HSE06 gives a random alloy of AgAlxGa1−xSe2 (x = 0.75) (space group I-42d, No. 122) a computed band gap of 2.04 eV.
HSE06 gives a random alloy of ZrxMo1−xS2 (x = 0.857) (space group P-3m1, No. 164) a computed band gap of 0.61 eV.
HSE06 predicts that a random alloy of (GaxY1−x)2O3 (x = 0.875) (space group C2/m, No. 12) has a computed band gap of 4.09 eV.
r²SCAN+rVV10 predicts that SO3 (space group P2_1/c, No. 14) has a computed band gap of 6.12 eV.
HSE06 gives a random alloy of In0.75Sc0.25N (space group P63mc) a computed band gap of 1.78 eV.
HSE06 gives a random alloy of NixZn1−xWO4 (x = 0.625) (space group P2/c, No. 13) a computed band gap of 4.13 eV.
HSE06 gives a random alloy of ZnxMn1−xV2O4 (x = 0.25) (space group I4_1/a, No. 88) a computed band gap of 2.52 eV.
HSE06 gives a random alloy of Bi1.25Cr0.75S3 (space group P1) (remark: The cell didn't keep the structure that is given, since its atoms moved up to 1.3 Å from their sites, so its values are those of a distorted form) a computed band gap of 1.10 eV.
r²SCAN+rVV10 gives BaSrZn (space group P4/nmm) a computed band gap of 0.00 eV.
HSE06 gives a random alloy of Ba5Nb2Ta2O15 (space group P-3m1, No. 164) a computed band gap of 4.25 eV.
HSE06 predicts that a random alloy of AlSb1−xNx (x = 0.073) (space group F-43m, No. 216) has a computed band gap of 0.81 eV.
HSE06 predicts that a random alloy of LaTi0.5Rh0.5O3 (space group Pnma) has a computed band gap of 1.44 eV.
HSE06 predicts that a random alloy of AlxB1−xN (x = 0.867) (space group P6_3mc, No. 186) has a computed band gap of 5.76 eV.
HSE06 gives a random alloy of (LuxSc1−x)2Si2O7 (x = 0.35) (space group C2/m, No. 12) a computed band gap of 6.47 eV.
r²SCAN+rVV10 predicts that rock-salt BaTe (space group Fm-3m) has a computed band gap of 1.91 eV.
HSE06 predicts that a random alloy of ZrxNb1−xO2 (x = 0.75) (space group P2_1/c, No. 14) has a computed band gap of 1.47 eV.
HSE06 predicts that a random alloy of Ba3V0.2Nb1.8O8 (space group R-3m, No. 166) has a computed band gap of 5.69 eV.
HSE06 gives a random alloy of BixSb1−xO2 (x = 0.25) (space group C2/c, No. 15) a computed band gap of 2.47 eV.
HSE06 gives a random alloy of LuVxMn1−xO3 (x = 0.25) (space group Pnma, No. 62) a computed band gap of 1.57 eV.
r2SCAN gives Ni21Ge2B6 (space group Fm-3m, No. 225) a computed band gap of 0.00 eV.
HSE06 gives a random alloy of VxMn1−xO2 (x = 0.75) (space group Pnma, No. 62) a computed band gap of 1.92 eV.
HSE06 gives a random alloy of Cu2HgGe0.6Sn0.4S4 (space group I-42m) a computed band gap of 0.92 eV.
HSE06 predicts that a random alloy of Cu2V1.5As0.5O7 (space group C2/c, No. 15) has a computed band gap of 3.58 eV.
HSE06 predicts that a random alloy of Ba3V0.5Nb1.5O8 (space group R-3m, No. 166) has a computed band gap of 5.63 eV.